First-principles data

Crystal  Symmetry  Case  Theory  Mean LTC in 20 nm grains at 300 K from Boltzmann transport calculations using a machine-learned force field [W m⁻¹ K⁻¹]
BeAlSiO3N  P2_1/m  temperature: 300, grain: 20  Boltzmann equation in PET-MAD, on a structure that the potential relaxed and DFT didn't  17.22
AlMoO3  R3c  temperature: 300, grain: 20  Boltzmann equation in PET-OMat, on a structure that the potential relaxed and DFT didn't  4.39
ZnAlON  P3m1  temperature: 300, grain: 20  Boltzmann equation in PET-MAD, on a structure that the potential relaxed and DFT didn't  10.59
PtGeS  Pca21  temperature: 300, grain: 20  Boltzmann equation in PET-MAD, on a structure that the potential relaxed and DFT didn't  4.15
zinc tin nitride (ZnSnN2)  P-4m2  temperature: 300, grain: 20  Boltzmann equation in PET-MAD, on a structure that the potential relaxed and DFT didn't  11.01
ordered BeTe0.25Se0.75  R3m  temperature: 300, grain: 20  Boltzmann equation in PET-MAD, on a structure that the potential relaxed and DFT didn't  7.57
ZnIn2GeN4  I-42m  temperature: 300, grain: 20  Boltzmann equation in PET-MAD, on a structure that the potential relaxed and DFT didn't  6.40
ordered Mg0.5Zn0.5O  Pna2_1  temperature: 300, grain: 20  Boltzmann equation in PET-MAD, on a structure that the potential relaxed and DFT didn't  6.07
yttrium lithium fluoride (LiYF4)  I4_1/a  temperature: 300, grain: 20  Boltzmann equation in PET-MAD, on a structure that the potential relaxed and DFT didn't  2.82
ZnAl4P4S  R3m  temperature: 300, grain: 20  Boltzmann equation in PET-MAD, on a structure that the potential relaxed and DFT didn't  6.47
CaSc2S4  P2/m  temperature: 300, grain: 20  Boltzmann equation in PET-MAD, on a structure that the potential relaxed and DFT didn't  3.36
MgTiSb2O8  Cmmm  temperature: 300, grain: 20  Boltzmann equation in PET-MAD, on a structure that the potential relaxed and DFT didn't  7.03